DFT results

1. zirconium nickel germanide (ZrNiGe) [P-62m]: PBEsol formation enthalpy -0.8 eV/atom
2. Mg2Sb2S4BrCl [Cm]: MACE-MPA-0 (machine-learned potential) formation enthalpy -1.0 eV/atom
3. nickel palladium silicide (Ni3PdSi8) [Pm-3m]: LDA formation enthalpy -0.4 eV/atom
4. Ta-Hg compound Ta8Hg [I4/mmm]: HSE06 formation enthalpy 0.0 eV/atom
5. zirconium molybdenum titanium telluride (ZrMoTiTe6) [R3]: BEEF-vdW formation enthalpy -0.5 eV/atom
6. HfRuI2Br4 [C2/m]: vdW-DF formation enthalpy -1.1 eV/atom
7. Ba2AlNbO6 [Fm-3m]: LDA (remark: doubtful: it includes the strain energy of another functional's geometry) formation enthalpy -3.3 eV/atom
8. P-Ti3AlC: HSE06 (remark: doubtful: it includes the strain energy of another functional's geometry) formation enthalpy -0.7 eV/atom
9. silver titanium sulfide (Ag4TiS4) [I-42m]: PET-OMat-S (machine-learned potential) formation enthalpy -0.5 eV/atom
10. W-Mo-Rh-Ru compound WMoRhRu [Pmmm]: MACE-MPA-0 (machine-learned potential) formation enthalpy -0.1 eV/atom
11. Cs2Cd2SSe2 [C2/m]: optB88-vdW formation enthalpy -1.1 eV/atom
12. Mo4STe7 [P3m1]: HSE06 (remark: doubtful: it includes the strain energy of another functional's geometry) formation enthalpy -0.3 eV/atom
13. magnesium sulphate [Cmcm]: PBEsol formation enthalpy -2.1 eV/atom [observed: formation enthalpy = -1284.9 kJ/mol (298 K)]
14. Ta2Pd [Fmmm]: PET-MAD-S 1.6 (machine-learned potential) formation enthalpy -0.2 eV/atom
15. Sr3PdAs4 [Immm]: rev-vdW-DF2 formation enthalpy -0.9 eV/atom
16. Cd6Te5Se [Cm]: LDA (remark: doubtful: it includes the strain energy of another functional's geometry) formation enthalpy -0.4 eV/atom